Calculated properties

We ran r2SCAN on r2SCAN+rVV10 geometries on an O atom (bonded to 3 Al of the surface; one of 2 alike) of reacted O2 (split into 2 × O (on Al)) on adsorbate-free Al (111) facet (0.91 nm⁻² coverage) (remark: other products may be lower) and found that its Bader charge of O (ground state) is -1.76 e, its Bader charge of O (with the core hole, counting its charge) is -1.07 e and its adsorbate's gain of Bader electrons with the core hole (which overstates the charge transfer) is 0.33. We ran transition-state theory on rev-vdW-DF2//r2SCAN+rVV10 on the reaction Si2H6(g) → SiH3* + SiH3* (dissociative adsorption; SiH3 goes to the Si atom and SiH3 to the Ge atom) at the two atoms of one dimer (bare Si and bare Ge) on otherwise H-covered Si(001)-2×1 (2.36 nm² cell) (remark: r2SCAN+rVV10 missed its lab check on barriers) and found that its log10 of the rate constant of crossing the barrier in s⁻¹ (from the adsorbed state, 800 °C) is 8.6 and its log10 of the rate constant of crossing the barrier in s⁻¹ (from the adsorbed state, 1000 °C) is 9.1. When an O atom (bonded to 1 S at 1.53 Å and 1 Al at 1.87 Å with an angle of 149°; 0.0 Å from the defect's centre; 0.2 Å into the amorphous Al2O3 from the interface) at an O dangling bond (backed by one Al) (charge +1; 0.2 Å into the amorphous Al2O3 from the interface) in a stack of a-Al2O3-coated MoS2 monolayer is calculated with HSE06 ΔSCF on HSE06+D3(BJ) geometries (remark: atoms' shifts narrowly missed their lab check; one small model of the interface; atoms move off their sites), the core-level O 1s binding-energy shift (relative to the same atom without the defect) is 0.86 eV. When a Ga atom (bonded to 4 O at 1.81 to 1.86 Å) in amorphous InGaZnO4 of low density (4.75 g/cm³) (defect-free, quenched sample 4) is calculated with LAK on r2SCAN geometries (remark: such values missed their lab check; a learned potential made the glass), the quadrupole coupling C_Q of ⁷¹Ga is 17.9 MHz. When an O atom (bonded to 3 Ga at 1.85 to 1.96 Å) in amorphous Ga-Zn oxide (Ga:Zn = 5:1) (defect-free, quenched sample 2) is calculated with r2SCAN with semicore states (remark: such values missed their lab check; a learned potential made the glass), the quadrupole coupling C_Q of ¹⁷O is 5.67 MHz. We ran a collision-limit estimate on r2SCAN-D4//PBE0-D3(BJ) on the gas-phase reaction Mo(PhEt)(CO)3 → Mo(CO)3 + PhEt (PhEt: ethylbenzene) (remark: not checked against measurements) and found that its log10 of an upper bound on the high-pressure rate constant in s⁻¹ (200 °C) is -8.3, its log10 of an upper bound on the high-pressure rate constant in s⁻¹ (300 °C) is -3.4 and its log10 of an upper bound on the high-pressure rate constant in s⁻¹ (400 °C) is 0.0. When the reaction O-H* + HfCp2Me2 → O-Hf(C5H5)Me2* + CpH (HfCp2Me2 = bis(cyclopentadienyl)dimethylhafnium) at a full inhibitor layer of acetylacetone (enol) (bound by Hacac + OH* → C5H7O2* + H2O; 3.3 per nm²), less one molecule per cell, on amorphous HfO2 with 6.7 OH/nm² (cell footprint 1.19 nm²) is calculated with optB88-vdW//r2SCAN+rVV10 (remark: not checked against measurements; from a constrained structure, not a true saddle; one patch of a glass that a learned potential made), the transition-state energy (relative to the separated reactants) is 3.24 eV, the activation barrier (from the adsorbed state) is 4.04 eV and the shift of the transition-state energy by the inhibitor (inhibited less uninhibited surface, each at its best site) is 3.33 eV. We ran LDA on r2SCAN+rVV10 geometries on the Pt(001)/P4mm-BaTiO3(001)/Pt(001) junction in short circuit (13 cation planes thick, ending in TiO2, fcc Pt strained to fit the film, abrupt single-domain model) (remark: the same calculation in HSE06 missed its lab check; carriers spilled into the film in r2SCAN+rVV10, so barriers and fields reflect a pinned band edge, not the interface) and found that its electron barrier (interface that the polarization points away from) is 0.15 eV, its electron barrier (interface that the polarization points toward) is -0.30 eV, its hole barrier (interface that the polarization points away from) is 1.60 eV and its hole barrier (interface that the polarization points toward) is 2.06 eV. We ran PBE0-D3(BJ)/SMD//B3LYP-D4 with 12 explicit outer waters on the reaction [Ta(C2O4)(OH)3(H2O)] + C2H2O4 ⇌ [TaO(C2HO4)(C2O4)(H2O)2] + H2O in aqueous solution (ligand, in any protonation state: oxalate) (remark: not checked against measurements, and ωB97M-V/SMD's mean absolute error on binding constants is 1.8 log units) and found that its log10 of the equilibrium constant at 25 °C is 2.7. We ran HSE06 ΔSCF on r2SCAN+rVV10 geometries on a C atom (in C2H5O; bonded to 3 H and C) of reacted EtOH (split into C2H5O (on Si) and H (on N)) on clean β-Si3N4(0001) surface (0.67 nm⁻² coverage) (remark: its lab check passed, but had no case like this; the surface is metastable, as it has a lower form; other products may be lower) and found that its core-level C 1s binding energy (from the vacuum level of the adsorbate-free surface, calibrated to one measured line) is 289.95 eV. When polar orthorhombic (Pca21) HfO2 with Al on 6.25% of the cation sites and Ta on 6.25% of the cation sites (stress-free, one quasi-random Hf28Al2Ta2O64 cell, uniform polarization reversal through the tetragonal structure) is calculated with r2SCAN+rVV10 (remark: not checked against measurements; the tetragonal structure is distorted), the switching barrier is 53.9 meV per formula unit, the energy of the reversed state relative to the start, with the dopants left in place is 2.5 meV per formula unit and the spontaneous polarization (half the charge switched along c) is 49.3 μC/cm². When an O atom (neighbours Zn at 1.84 Å (which has 3 O), Zn at 2.00 Å (4 O), Zn at 2.04 Å (4 O), Zn at 2.06 Å (4 O); 2.66 Å from the defect) at an O vacancy holding two H (charge +1; as two H on metals; the missing O was bonded to 4 Zn; nearest metals Zn at 1.7 Å, Zn at 2.0 Å, Zn at 2.5 Å, Zn at 3.2 Å and Zn at 3.5 Å) in amorphous In-Zn oxide (In:Zn = 1:3) is calculated with r2SCAN meta-GGA (remark: a learned potential made the glass; the structure isn't a minimum in HSE06; this form is never the stable one in HSE06), the net s spin on the atom (in its PAW sphere) is 0.002 electrons and the net p spin on the atom (in its PAW sphere) is 0.065 electrons. When acetylacetone (enol) adsorbed on bare CoSi2(111), ending in a Si-Co-Si trilayer (adsorbed without dissociation, 0.91/nm²) is calculated with rev-vdW-DF2, the shortest bond from adsorbate O to surface Si is 1.72 Å. When the gas-phase dissociative ionization e⁻ + AlMe2(CF3) → AlMe2⁺ + CF3 + 2 e⁻ is calculated with r2SCAN-D4//ωB97X-D3(BJ) (remark: not checked against measurements), the thermochemical threshold energy at 0 K is 9.52 eV. We ran rev-vdW-DF2 on NH3 adsorbed on Mo/Si-terminated tetragonal MoSi2(110) and found that its shortest bond from adsorbate N to surface Mo is 2.33 Å and its N-H bond length within the adsorbate is 1.02 Å. When Cl-segregated Rh(111)/wz-AlN(000-1) coincidence interface, N-terminated (0.75 nm² of interface per solute atom, surface cell ratio 4:3, relative rotation 30°, residual AlN strain -0.1% / -0.1%) is calculated with r2SCAN meta-GGA (remark: not checked against measurements; an idealized interface, with no sites tried inside the AlN; includes a transfer of charge that parted faces wouldn't have), the free-surface segregation energy from a substitutional site in bulk Rh (negative if bound) (solute on the AlN fracture surface) is -4.03 eV.